Simulation summary

CuAu-ordered In<sub>0.5</sub>Al<sub>0.5</sub>As, lead incorporated on the aluminum sublattice (Pb<sub>Al</sub>), +3% (001) epitaxial strain, dopant fraction 1/8 by MACE-MPA-0 (machine-learned potential) => energy of substitution 1.3 eV
Ag<sub>6</sub>InSn (space group P4/mmm, no. 123), neutral tin self-interstitial (Sn<sub>i</sub>), 32 atoms per supercell, pure elements as reference by MACE-MPA-0 (machine-learned potential) => defect formation energy 2.2 eV
ZnSiS<sub>3</sub>, two-dimensional crystal by rSCAN => average DOS within approximately ±0.4 eV of the Fermi level 0.228 states/eV per atom
NbWCr<sub>2</sub>N<sub>2</sub> (100) surface (space group P4/nmm, no. 129), t<sub>film</sub> = 9.0 Å by MACE-MPA-0 (machine-learned potential) => specific surface energy 2.5 J/m²
MoW<sub>2</sub>O<sub>9</sub> (space group P-3m1, no. 164) by RPBE (remark: doubtful: the gap is so narrow that the bands may be inverted) => directionally averaged hole effective mass (harmonic mean) 1.656 m_0
Cd2Hg2SeTe3 (space group R3m), (11-20) surface, 11.6 Å film by PBE => electron affinity χ 4.6 eV
ordered Sr<sub>0.5</sub>Ca<sub>0.5</sub>Br<sub>2</sub> (space group R-3m, no. 166) by PET-MAD-S 1.6 (machine-learned potential) => atomic volume 32 A^3/atom
ScBi<sub>2</sub>SbTe<sub>6</sub> (space group Cm, no. 8), neutral bismuth antisite on the tellurium site (Bi<sub>Te</sub>) (site 1 of 6), 30 atoms per supercell, pure elements as reference by PBE+D3(BJ) (remark: doubtful) => defect formation energy 0.9 eV
ScBiSb<sub>2</sub>Te<sub>6</sub> (space group Cm, no. 8), two-dimensional crystal, N = 2 layers by rVV10 (remark: doubtful) => electron affinity χ 5.2 eV
InGa3Se3S (space group P3m1), Sn substituting for In, 1 in 4 by PBE+D3(BJ) => energy of substitution 1.1 eV
BaAg<sub>2</sub>SnS<sub>4</sub> (001) surface (space group I222, no. 23), t<sub>film</sub> = 4.2 Å by HSE06@PBE => valence band maximum below the vacuum level 6.5 eV
Fe<sub>3</sub>Co<sub>2</sub>Pt (space group Cmmm, no. 65) by SevenNet-l3i5 (machine-learned potential) => atomic volume 12 A^3/atom
stannous oxide, two-dimensional crystal by PBEsol => cell length a 3.780 Å, out-of-plane distance between the outermost atoms 2.351 Å
HgZn<sub>5</sub>Se<sub>6</sub> (space group Pm, no. 6) by PBEsol+D3(BJ) => calculated maximum bandgap in the neighbourhood of the Fermi energy 0.459 eV, calculated energy gap between occupied and unoccupied states 0.459 eV
Sc<sub>4</sub>AlInN<sub>6</sub> (space group C2/m, no. 12) by PET-OMat-S (machine-learned potential) => Voigt–Reuss–Hill shear modulus 127.4 GPa, Hill Young's modulus E<sub>H</sub> 313.4 GPa, frequency of the highest optical mode at Γ in the computed cell 618.5 cm⁻¹, formation energy referenced to the Immm phases of Sc<sub>2</sub>AlN<sub>3</sub> and Sc<sub>2</sub>InN<sub>3</sub> 10.39 meV/atom, Poisson's ratio ν<sub>H</sub> in the Hill approximation 0.230, isotropic aggregate V<sub>P</sub> 8.546 km/s
ordered Sn<sub>0.5</sub>Si<sub>0.5</sub>O<sub>2</sub> (space group Cmmm, no. 65) by HSE06 => calculated E<sub>g</sub> (direct) 3.976 eV